Simulation summary

With transition-state theory on r2SCAN+rVV10, we obtain for the reaction O-H* + Hf(NMe2)4 → O-Hf(NMe2)3* + HNMe2 (Hf(NMe2)4 = tetrakis(dimethylamido)hafnium) at a full inhibitor layer of aniline (bound by aniline + OH* → C6H6N* + H2O; 4.2 per nm²), less one molecule per cell, on amorphous HfO₂ with 6.7×10¹⁴ OH/cm² (1.19 nm² cell, gas at 10 Pa) (remark: not checked against measurements; a surface atom is drawn up, over an unknown barrier; an unconfirmed saddle; one patch of a glass that a learned potential made; with estimated vibrations) a log10(net TOF / s⁻¹) at 150 °C, without competing reactions of -10.1, a log10(net TOF / s⁻¹) at 250 °C, without competing reactions of -9.3 and a log10(net TOF / s⁻¹) at 350 °C, without competing reactions of -8.8.
Calculations on the reaction Ru(dmbd)(CO)2* + H2 → RuH(CO)2(dmbd·H)* on amorphous Si3N4 with 4.3 NH2 and 4.3 NH per nm², carrying the product of Ru(dmbd)(CO)3 → Ru(dmbd)(CO)2* + CO (1.16 nm² cell, gas at 10 Pa) with transition-state theory on ωB97M-V//r2SCAN+rVV10 (remark: not checked against measurements; a higher saddle may lie on the way; its edge-sharing tetrahedra may be unusually reactive; one patch of a glass that a learned potential made; the product can fall back, so it assumes a further step that takes 1 s; the slab has a lower form) yield a log10(net TOF / s⁻¹) at 150 °C, without competing reactions of -12.6, a log10(net TOF / s⁻¹) at 250 °C, without competing reactions of -12.2, a log10(net TOF / s⁻¹) at 350 °C, without competing reactions of -12.0 and a log10(net TOF / s⁻¹) at 450 °C, without competing reactions of -11.8.
With transition-state theory on optB88-vdW//r2SCAN+rVV10, we obtain for the reaction [O]* + Mo(CO)6 → [O]Mo(CO)5* + CO at a full inhibitor layer of CF3COOH (bound by CF3COOH → C2OF3* + O* + ½ H2; 3.9 per nm²), less one molecule per cell, on clean (110) surface of molybdenum (1.54 nm² cell, gas at 10 Pa) (remark: not checked against measurements; no saddle was found; the products lie above the transition state; with estimated vibrations) a log10(net TOF / s⁻¹) at 150 °C, without competing reactions of -5.5, a log10(net TOF / s⁻¹) at 250 °C, without competing reactions of -4.1 and a log10(net TOF / s⁻¹) at 350 °C, without competing reactions of -3.4.
With transition-state theory on rev-vdW-DF2//r2SCAN+rVV10, we obtain for the reaction [C10H22Si]H* + RuO4 → [C10H22Si]ORuO2(OH)* at a full inhibitor layer of (dimethylamino)dimethyl(octyl)silane (bound by SiMe2(nOct)(NMe2) + H* → SiC10H23* + C2H7N; 0.7 per nm²) on methylated amorphous SiO2 (a model of SiOCH), with 2.8 Si-CH3 and 1.4 OH per nm² (1.45 nm² cell, gas at 10 Pa) (remark: not checked against measurements; one patch of a glass that a learned potential made; the product can fall back, so it assumes a further step that takes 1 s; the slab may have a lower form; with estimated vibrations) a log10(net TOF / s⁻¹) at 150 °C, without competing reactions of -6.8, a log10(net TOF / s⁻¹) at 250 °C, without competing reactions of -7.9 and a log10(net TOF / s⁻¹) at 350 °C, without competing reactions of -8.7.
With transition-state theory on r2SCAN+rVV10, we obtain for the reaction Ru(tmm)(CO)3 → C7H5O3Ru* + H* (by C-H scission; Ru(tmm)(CO)3 = tricarbonyl(trimethylenemethane)ruthenium) at a full inhibitor layer of methanesulfonic acid (bound by MeSO3H → CH3SO3* + ½ H2; 5.7 per nm²) on clean (0001) surface of ruthenium (1.57 nm² cell, gas at 10 Pa) (remark: not checked against measurements; a higher saddle may lie on the way; an inhibitor lifts off the surface, over an unknown barrier; assumes that the H is carried off; includes a rearrangement of the surface; the inhibitors move aside, over an unknown barrier; with estimated vibrations) a log10(net TOF / s⁻¹) at 150 °C, without competing reactions of -30.1, a log10(net TOF / s⁻¹) at 250 °C, without competing reactions of -24.6 and a log10(net TOF / s⁻¹) at 350 °C, without competing reactions of -20.8.
Calculations on the reaction [C3H7O]* + Mo(CO)6 → [C3H7O]Mo(CO)5* + CO at a full inhibitor layer of isopropanol (bound by iPrOH → C3H7O* + ½ H2; 4.0 per nm²) on clean (110) surface of tungsten (1.48 nm² cell, gas at 10 Pa) with transition-state theory on optB88-vdW//r2SCAN+rVV10 (remark: not checked against measurements; from a constrained structure, not a true saddle; the top may be a constrained point on the way into the layer; with estimated vibrations) yield a log10(net TOF / s⁻¹) at 150 °C, without competing reactions of -20.6, a log10(net TOF / s⁻¹) at 250 °C, without competing reactions of -17.1 and a log10(net TOF / s⁻¹) at 350 °C, without competing reactions of -14.6.
With transition-state theory on rev-vdW-DF2//r2SCAN+rVV10, we obtain for the reaction O-H* + HfCp(OMe)3 → O-Hf(C5H5)(OMe)2* + MeOH (HfCp(OMe)3 = (cyclopentadienyl)trimethoxohafnium) on amorphous Al₂O₃ with 7.2×10¹⁴ OH/cm² (1.11 nm² cell, gas at 10 Pa) (remark: this method missed its lab check on sticking probabilities; a lower path may exist; one patch of a glass that a learned potential made; the slab has a lower form) a log10(net TOF / s⁻¹) at 150 °C, without competing reactions of 4.1, a log10(net TOF / s⁻¹) at 250 °C, without competing reactions of 4.1, a log10(net TOF / s⁻¹) at 350 °C, without competing reactions of 3.9 and a log10(net TOF / s⁻¹) at 450 °C, without competing reactions of 3.0.
Calculations on the reaction O-H* + HfCp(OMe)3 → O-Hf(OMe)3* + CpH (HfCp(OMe)3 = (cyclopentadienyl)trimethoxohafnium) on amorphous TiO2 with 4.1 OH per nm² (1.46 nm² cell, gas at 10 Pa) with transition-state theory on HSE06-D3(BJ)//r2SCAN+rVV10 (remark: r2SCAN+rVV10 missed its lab check on sticking probabilities; a higher saddle may lie on the way; one patch of a glass that a learned potential made; with estimated vibrations) yield a log10(net TOF / s⁻¹) at 150 °C, without competing reactions of 1.8, a log10(net TOF / s⁻¹) at 250 °C, without competing reactions of 3.6, a log10(net TOF / s⁻¹) at 350 °C, without competing reactions of 2.6 and a log10(net TOF / s⁻¹) at 450 °C, without competing reactions of 1.3.
Calculations on the reaction [C4H9S]* + TaCl5 → Cl* + [C4H9S]TaCl4 at a full inhibitor layer of butanethiol (bound by BuSH → C4H9S* + ½ H2; 6.1 per nm²) on clean (111) surface of copper (1.48 nm² cell, gas at 10 Pa) with transition-state theory on optB88-vdW//r2SCAN+rVV10 (remark: not checked against measurements; from a constrained structure, not a true saddle; the final products' energy is unknown; the top may be a constrained point on the way into the layer; with estimated vibrations) yield a log10(net TOF / s⁻¹) at 250 °C, without competing reactions of -39.8, a log10(net TOF / s⁻¹) at 400 °C, without competing reactions of -30.9 and a log10(net TOF / s⁻¹) at 550 °C, without competing reactions of -25.3.